Formula & Symmetry & Case & Theory & Remark & Result \\
\hline
Ga₂Pt₄Sr(0 0 1) surface & P4₂/mnm & 4.0-Å-thick slab & optB88-vdW & doubtful: it includes the strain energy of another functional's geometry & γ_surf 1.5 J m⁻² \\
Ca₂SiS₄ (calcium thiosilicate) & Ama2 & neutral Si-on-S antisite defect (5-fold site), cell size N_atoms = 28 & DFT-PBEsol & - & cell spin magnetic moment 2 Bohr magnetons; largest on-site spin moment 0.405 Bohr magnetons \\